Within r²SCAN with HSE06 band edges, the TiAl–β-Ga₂O₃(100) interface (remark: this method failed its lab check) is found to have an E_c − E_F at the interface of 0.03 eV and an E_F − E_v at the interface of 4.16 eV.

Bi_Ge or Bi_Si at the Si₀.₅Ge₀.₅/Ge(001) heterointerface (1.55×10¹⁴ per cm²) was studied in r²SCAN (remark: the alloy is an ordered stand-in), where its E_seg (from bulk Ge) equals -0.08 eV, its E_seg (relative to bulk Si₀.₅Ge₀.₅) equals 0.03 eV and its site energy inside Si₀.₅Ge₀.₅ with respect to that inside Ge equals -0.12 eV.

the 1L-ZrS₂/TiN(100) interface was studied in r²SCAN+rVV10, where its unrelaxed work of adhesion equals 1.045 J/m², its equilibrium interlayer distance d_eq equals 2.741 angstrom, its contact work function equals 2.917 eV and its change in vacuum level upon adsorption of the 2D material equals 2.323 eV.

the tetragonal AgGaSe₂(103)/tetragonal AgInSe₂(103) interface was studied in r²SCAN+rVV10, where its interface separation work (W_sep) equals 1.21 J/m², its minimum film–substrate interatomic distance equals 2.41 angstrom and its interface dipole equals -0.30 eV.

Within r²SCAN+rVV10, the TiSi₂(010) [Fddd]/rhombohedral ZnGeO₃(0001) interface (remark: this method failed a lab check: work of separation) is found to have an interface separation energy of 1.19 J/m².

the V₃Ir–ZnO(0001) interface was studied in r²SCAN, where its specific interfacial energy equals -0.93 J/m².

the Hf₂Pd–3C-SiC(110) interface was studied in r²SCAN, where its specific interfacial energy equals 1.55 J/m².

the Mo₀.₂₅W₀.₇₅S₂/MoTe₂ vdW heterojunction was studied in r²SCAN+rVV10 with HSE06 band edges (remark: this method failed a lab check: barrier for holes), where its valence band step from Mo₀.₂₅W₀.₇₅S₂ to MoTe₂ equals 0.835 eV.

Within r²SCAN+rVV10, the body-centered cubic Ra(111)/wurtzite-stannite Cu₂HgSiS₄(010) interface (remark: this method failed a lab check: work of separation) is found to have an interface separation energy of 2.02 J/m².

the B2 ThTe(100)/orthorhombic Zn₂SnO₄(001) [spinel (100)] interface was studied in r²SCAN+rVV10, where its shortest distance across the interface equals 2.14 angstrom and its interface dipole equals 0.07 eV.

rhombohedral Zr₃O(0001) deposited on B1 MgO(100) was studied in r²SCAN+rVV10 with HSE06 band edges (remark: this method failed a lab check: a barrier's change between two metals on one substrate), where its E_c − E_F at the interface equals 2.09 eV and its E_F − E_v at the interface equals 4.60 eV.

Within HSE06 + spin-orbit coupling, the In₀.₅Al₀.₅As₀.₇₅Sb₀.₂₅/GaSb interface on GaSb(001) is found to have a conduction band step from In₀.₅Al₀.₅As₀.₇₅Sb₀.₂₅ to GaSb of 0.240 eV, a valence band step from GaSb to In₀.₅Al₀.₅As₀.₇₅Sb₀.₂₅ of -0.544 eV, a computed band gap of In₀.₅Al₀.₅As₀.₇₅Sb₀.₂₅ of 0.894 eV and a computed band gap of GaSb of 0.589 eV.

Within r²SCAN+rVV10 with HSE06 band edges, an orthorhombic P(010)/rhombohedral CuInO₂(011̄2) stack is found to have a valence band step from CuInO₂ to P of 0.83 eV and a conduction band step from CuInO₂ to P of -0.46 eV.

interstitial Cl at the C49-TiSi₂(010)/Si₀.₅Ge₀.₅(001) interface (1.62×10¹⁴ per cm²) was studied in HSE (remark: a lone dopant may differ; an idealized interface; the same calculation in r2SCAN failed its lab check), where its electron Schottky barrier height equals 0.73 eV and its hole barrier height equals 0.20 eV.

Within r²SCAN+rVV10 with HSE06 band edges, I-42d ZnGeAs2(110) on F-43m AlP(110) (remark: not checked against measurements) is found to have a valence band step from AlP to ZnGeAs₂ of 1.25 eV and a conduction band step from AlP to ZnGeAs₂ of 0.01 eV.

W5Si3 on Si(111), with segregated Te was studied in r²SCAN with HSE06 band edges (remark: this method failed its lab check), where its E_c − E_F at the interface equals 0.40 eV and its E_F − E_v at the interface equals 0.71 eV.